DFT results

Al1 O2 S1 Y1 (space group P4mm, #99)
functional: LMBJ
remark: doubtful
hole mass (harmonic mean over directions): 1.017 m_e

ordered Hg₀.₂Zn₀.₈Te (space group Imm2, #44)
functional: r2SCAN
hole mass (harmonic mean over directions): 0.222 m_e

Al3 As1 P2 (space group P3m1, #156)
functional: rSCAN
hole mass (harmonic mean over directions): 0.332 m_e

MgIn2HfO6 (space group R3)
functional: LDA
remark: doubtful
hole mass (harmonic mean over directions): 2.579 m_e

lithium zinc indium oxide (LiZn₂InO₄) (space group I-42m, #121)
functional: rMS-RPBEl
hole mass (harmonic mean over directions): 0.716 m_e

BeCdSe2 (space group Pmn21)
functional: PBEsol
remark: doubtful
hole mass (harmonic mean over directions): 0.712 m_e

Se2 Sr3 Te1 (space group P-3m1, #164)
functional: N12
hole mass (harmonic mean over directions): 0.438 m_e
shear modulus (Hill average): 25.39 GPa
Young's modulus (Hill average): 62.68 GPa
elastic constant C11: 70.87 GPa
elastic constant C12: 20.47 GPa

O7 Sb2 Zn2 (space group C2/m, #12)
functional: r2SCAN-L
hole mass (harmonic mean over directions): 2.808 m_e

Cd3Zn2STe4 (space group Imm2)
functional: PBEsol
hole mass (harmonic mean over directions): 0.184 m_e
shear modulus (Hill average): 17.85 GPa
Young's modulus (Hill average): 47.65 GPa
Poisson's ratio (Hill average): 0.335
longitudinal speed of sound in a polycrystal: 3.561 km/s

F2 H1 Na3 (space group P-3m1, #164)
functional: r2SCAN
remark: doubtful
hole mass (harmonic mean over directions): 1.873 m_e

MgCd2HgTe4 (space group Amm2)
functional: r2SCAN+D3(BJ)
hole mass (harmonic mean over directions): 0.216 m_e

As4 Ge1 Mg2 Si1 (space group I-4, #82)
functional: r2SCAN+rVV10
hole mass (harmonic mean over directions): 0.248 m_e
energy of mixing from MgSiAs2 and MgGeAs2 in the I-42d structure: -0.459 meV/atom

Hf2Rh2AsP (space group P-4m2)
functional: HLE16
hole mass (harmonic mean over directions): 0.268 m_e

PdPbCl6 (space group R-3m)
functional: LDA
remark: doubtful
hole mass (harmonic mean over directions): 2.528 m_e

Ba2HFCl2 (space group P-4m2)
functional: WC
remark: doubtful
hole mass (harmonic mean over directions): 3.426 m_e

Cd4 Hg2 S1 Se4 Te1 (space group Cm, #8)
functional: HSE03
hole mass (harmonic mean over directions): 0.156 m_e
energy of mixing from HgCd2SSe2 and HgCd2TeSe2 in the P3m1 structure: 1.378 meV/atom